Computed values

aqueous equilibrium [HfCl(H2O)7]³⁺ + Cl⁻ ⇌ [HfCl2(H2O)5]²⁺ + 2 H2O by PBE0-D3(BJ)/SMD//B3LYP-D4 with 12 explicit outer waters (remark: the same calculation in ωB97M-V/SMD missed its lab check; the method's mean absolute error on like measurements is 2.2 log units) -> log K for binding at 25 °C 3.2